DFT results

We ran r²SCAN+U, with HSE06's ε∞ on Mn4Ti3Ge5O20 (space group P-1) and found that its static ε_r is 21.

We ran r²SCAN+U, with HSE06's ε∞ on NpWO6 (space group P4) and found that its static ε_r is 36.